Calculated properties

a calculation of effective masses (r2SCAN on HSE06's structure, without spin-orbit coupling) run on Ba2PbTeO6 [R-3] finished: hole effective mass in the lightest direction = 0.96 m₀, effective hole mass mh* along the direction of largest mass = 1.01 m₀, energy separation to the next band at the valence band maximum = 0.99 eV, minimum same-k energy spacing from the lowest conduction band to the next near the conduction band minimum in r²SCAN = 1.91 eV, minimum VB1–VB2 splitting over states near the VBM = 0.91 eV
r2SCAN run on Ba3O2(O2) [Imm2] (remark: without LO-TO splitting) finished: highest-frequency Γ mode without LO–TO splitting = 946 cm^-1
full matrix elements in PBEsol, on HSE06's bands run on RbBiS2 [R-3m] finished: hole mobility calculated with full matrix elements = 5 cm² V⁻¹ s⁻¹
r2SCAN run on SrZn5 [P6/mmm] finished: magnetic moment = 0.00 μB/atom
r2SCAN run on CuScS2 [P3m1], temperature: 300 finished: phonon thermal conductivity κph in the direction where it is highest, from the Boltzmann equation with r2SCAN at 300 K = 4.85 W m⁻¹ K⁻¹, r2SCAN phonon thermal conductivity κph in the direction of poorest heat conduction at 300 K = 3.57 W m⁻¹ K⁻¹, κph anisotropy (most conductive over least conductive direction) at T = 300 K in r2SCAN = 1.4, average lattice thermal conductivity κL at 300 K without isotope scattering (Boltzmann transport equation, r2SCAN) = 4.44 W m⁻¹ K⁻¹, mean fractional phonon linewidth ⟨Γ/ω⟩ at T = 300 K from r²SCAN = 3.2 %, τ_4ph⁻¹/τ_tot⁻¹ for heat-carrying modes (r2SCAN-BTE, T = 300 K) = 12 %
r2SCAN run on Hf2AlGe2 [P-3m1] finished: ρ = 8.62 g/cm³, E_compound − E_competing phases = 422 meV per atom, cohesive energy per atom = 5.02 eV atom⁻¹, DOS(EF) = 0.44 per eV per atom
DD-r2SCANH with spin-orbit coupling run on potassium hexafluoroaurate(V) (KAuF6) [R-3] finished: computed bandgap = 6.96 eV
r2SCAN run on Sc2Tc3Si [P63/mmc] finished: ΔHf = -0.52 eV atom⁻¹